Q: What does r2SCAN+U give for nickel niobate in P321 (at 600 K)?
A: The median phonon MFP for thermal transport is 14 nm, the thermal-conductivity-weighted median phonon group velocity is 3.4 km/s and the median τ of heat-carrying phonons is 3.7 ps.

Q: What does r2SCAN + SOC give for holes in the valence band of Sn3Ba5 in I4/mcm (remark: The undoped crystal's own electrons and holes change the coefficient by 10 μV/K or more up to 10²⁰ per cm³ at 300 K, up to 10²⁰ at 600 K and up to 10²¹ at 900 K, and the second set's often at heavier doping and lower temperature too. Those values hang on the overlap, and on giving electrons and holes the same relaxation time. r2SCAN can close a real gap. HSE06 gives these bands no gap)?
A: The thermoelectric power (TEP) at 300 K with doping of 1e+18 per cubic centimetre is 34 μV/K, the thermoelectric power (TEP) at 300 K with doping of 1e+19 per cubic centimetre is 35 μV/K, the thermoelectric power (TEP) at 300 K with doping of 1e+20 per cubic centimetre is 42 μV/K and the thermoelectric power (TEP) at 300 K with doping of 1e+21 per cubic centimetre is 15 μV/K.